| Crystal | Space group | Method | Result |
|---|---|---|---|
| RbAlF<sub>4</sub> | P4/mbm | DFT-r2SCAN | conduction-band effective mass 0.51 m_0 |
| Mg5Pt6Ag | Immm | DFT-r2SCAN | electric field gradient V<sub>zz</sub> at Ag -5.51 ×10²¹ V/m²; η of the EFG at Ag 0.09 |
| FeNiAs<sub>6</sub> | C2/m | DFT-r2SCAN | volume 17.5 Å3/atom |
| BaRh<sub>6</sub>Ga<sub>12</sub> | R-3m | DFT-r2SCAN | width of the energy range where the principal components of Re ε differ in sign 0.00 eV; mean imaginary dielectric constant ε₂ due to interband transitions at wavelengths of 800 to 2500 nm 34 |
| ZnSn<sub>4</sub>Sb<sub>5</sub> | R3m | r2SCAN+rVV10 | number of 5s electrons per antimony atom in filled states 1.7; centre of gravity of the occupied Sb 5s states with respect to the Fermi energy -9.54 eV; number of 5p electrons per antimony atom in filled states 3.5; centre of gravity of the occupied Sb 5p states with respect to the Fermi energy -2.98 eV |
| InTi<sub>4</sub>S<sub>8</sub> | R-3m | DFT-r2SCAN | bulk elastic modulus 32 GPa |
| AgSnP<sub>2</sub>Se<sub>6</sub> | C2 | r2SCAN+rVV10 | volume 25.2 Å3/atom |
| Cu<sub>15</sub>Ge<sub>4</sub> | I-43d | DFT-r2SCAN | electric field gradient V<sub>zz</sub> at Ge -0.28 ×10²¹ V/m²; η of the EFG at Ge 0.00; unsigned quadrupole coupling constant (QCC) of Ge 1.31 MHz; highest nuclear quadrupole resonance frequency of germanium 0.219 MHz |
| CaHfIr<sub>2</sub>Al | I-4m2 | DFT-r2SCAN | CIE 1976 lightness 73; CIELAB a* (+ red, − green) 4; CIE b* -3; chroma (C*<sub>ab</sub>) 5 |
| Ba<sub>2</sub>Au<sub>2</sub>Bi<sub>3</sub> | C2/m | r2SCAN+rVV10 | real part of the dielectric constant at a wavelength of 633 nm -2.9; optical dielectric constant (imaginary part, 633 nm) 19 |
| NaCrZr<sub>2</sub>F<sub>11</sub> | C2/m | r2SCAN+U | NN Zr–F separation 1.95 Å; NN Cr–F separation 1.98 Å; NN Na–F separation 2.20 Å |
| Sc<sub>4</sub>BSe<sub>3</sub> | Cmmm | DFT-r2SCAN | 44 component of the elastic stiffness tensor in Voigt notation 55.6 GPa; 55 component of the elastic stiffness tensor in Voigt notation 80.9 GPa; 66 component of the elastic stiffness tensor in Voigt notation 57.4 GPa |
| MnFeGe | P-62m | r2SCAN + spin-orbit coupling | magnetocrystalline anisotropy K 3.80 MJ/m³; magnetic anisotropy ΔE 0.47 meV per magnetic atom; μ₀H_a 6.2 T; hardness parameter κ 1.42; upper limit of the energy product 474 kJ/m³; spin magnetization μ₀M 1.54 T |
| Ag<sub>3</sub>Ni<sub>2</sub>O<sub>4</sub> | P6<sub>3</sub>/mmc | DFT-r2SCAN | number of 4d electrons per silver atom in filled states 9.8; centre of gravity of the occupied Ag 4d states with respect to the Fermi energy -4.16 eV; number of 3d electrons per nickel atom in filled states 8.1; centre of gravity of the occupied Ni 3d states with respect to the Fermi energy -2.74 eV; number of 2p electrons per oxygen atom in filled states 5.0; centre of gravity of the occupied O 2p states with respect to the Fermi energy -4.48 eV |
| LaTi<sub>11</sub>O<sub>20</sub> | P-1 | r2SCAN+U | 24 component of the elastic stiffness tensor in Voigt notation -3.0 GPa; 25 component of the elastic stiffness tensor in Voigt notation -7.5 GPa; 26 component of the elastic stiffness tensor in Voigt notation 6.9 GPa; 34 component of the elastic stiffness tensor in Voigt notation -5.0 GPa; 35 component of the elastic stiffness tensor in Voigt notation -14.7 GPa; 36 component of the elastic stiffness tensor in Voigt notation -2.3 GPa |
| MgNiGeO4 | Imma | r2SCAN+U | density-of-states mass of conduction electrons 0.36 m_0; effective DOS N<sub>c</sub> (T = 300 K) 5.4e+18 cm⁻³; energy separation to the next conduction band of the same spin 1.35 eV; hole effective mass 2.6 m_0; density of states effective mass of holes 6.5 m_0; hole effective density of states (Nv) at room temperature 4.2e+20 cm⁻³ |